Simulation summary

formula & space group & system & theory & electron effective mass [mₑ] & experiment \\
\hline
Si$_8$BC$_8$P & P3m1 & - & r2SCAN+rVV10, without spin-orbit coupling, over all directions & 0.36 & - \\
BaY6Si3B6O24F2 & P3m1 & - & r2SCAN, without spin-orbit coupling, over all directions & 1.11 & - \\
indium sesquiselenide & Cm & carriers: both & HSE06 with spin-orbit coupling where it matters, over all directions & 0.43 & In2Se3 (phase not stated): electron mass = 0.24 m_e \\
Ca$_3$Be$_3$Te$_2$O$_{12}$ & Ia-3d & - & r2SCAN, without spin-orbit coupling, over all directions & 0.77 & - \\
ZnGa3ON3 & P3m1 & - & HSE06 with spin-orbit coupling where it matters, over all directions & 0.22 & - \\
Sr2Y3N3H4 & I4/mmm & - & r2SCAN, without spin-orbit coupling, over all directions & 0.28 & - \\
SrCaZnP$_2$ & Cmc2$_1$ & - & HSE06 with spin-orbit coupling where it matters & 0.56 & - \\
spinel CdAl2O4 & Fd-3m & - & HSE06 with spin-orbit coupling where it matters & 0.35 & - \\
AlSi4C4N & R3m & - & r2SCAN+rVV10, without spin-orbit coupling, over all directions & 0.47 & - \\
ZnInNS & R3m & - & HSE06 with spin-orbit coupling where it matters, over all directions & 0.14 & - \\
Ag3Ge5P6 & I-43m & carriers: electrons & HSE06 with spin-orbit coupling where it matters, over all directions & 0.22 & - \\
HfSn$_2$S$_4$ & C2/m & - & HSE06 with spin-orbit coupling where it matters, over all directions & 0.56 & - \\
GaAlSi2As2 & Pmn21 & - & HSE06 with spin-orbit coupling where it matters, over all directions & 0.34 & - \\
Tl$_2$ICl & I-4m2 & carriers: electrons & HSE06 with spin-orbit coupling where it matters, over all directions & 0.37 & - \\
litharge (plumbous oxide) & - & - & r2SCAN+rVV10, without spin-orbit coupling, over all directions & 0.34 & - \\
PbSn$_2$PoTe$_2$ & I4/mmm & - & HSE06 with spin-orbit coupling where it matters, over all directions & 0.17 & - \\
HfSeS & P3m1 & - & HSE06 with spin-orbit coupling where it matters & 0.59 & - \\
MgZnGeO$_4$ & P4$_1$22 & carriers: electrons & HSE06 with spin-orbit coupling where it matters & 0.33 & - \\
HfSe$_2$S & P2$_1$/m & carriers: electrons & HSE06 with spin-orbit coupling where it matters, over all directions & 0.28 & - \\
WSBr & F-43m & - & r2SCAN+rVV10, without spin-orbit coupling, over all directions & 0.82 & - \\
bismuth scandium oxide & R-3 & carriers: electrons & HSE06 with spin-orbit coupling where it matters, over all directions & 0.98 & - \\
SrSe$_2$ & P6$_3$/mmc & - & r2SCAN, without spin-orbit coupling, over all directions & 0.75 & - \\
Ca$_2$InGa$_2$GeSi$_2$O$_{12}$F & P2$_1$/m & - & r2SCAN, without spin-orbit coupling, over all directions & 0.44 & - \\
MgIn2S4 & R-3m & - & HSE06 with spin-orbit coupling where it matters, over all directions & 0.35 & - \\
2H-barium nickel trioxide & P6$_3$/mmc & - & r2SCAN+U+rVV10, without spin-orbit coupling, over all directions & 2.02 & - \\
stannite copper cadmium tin sulphide & - & - & HSE06 with spin-orbit coupling where it matters, over all directions & 0.17 & - \\
CuSi$_2$P$_3$ & P3$_1$ & carriers: electrons & HSE06 with spin-orbit coupling where it matters, over all directions & 0.37 & - \\
ScSnS$_3$ & R-3 & - & r2SCAN, without spin-orbit coupling, over all directions & 0.74 & - \\
silicon monophosphide & P-3c1 & carriers: electrons & HSE06 with spin-orbit coupling where it matters, over all directions & 0.37 & - \\
VRhGe & F-43m & - & HSE06 with spin-orbit coupling where it matters, over all directions & 0.49 & - \\
Ag$_2$MgTe$_2$ & P-3m1 & - & HSE06 with spin-orbit coupling where it matters, over all directions & 0.22 & - \\
RaAg$_2$GeS$_4$ & I222 & - & r2SCAN, without spin-orbit coupling, over all directions & 0.29 & - \\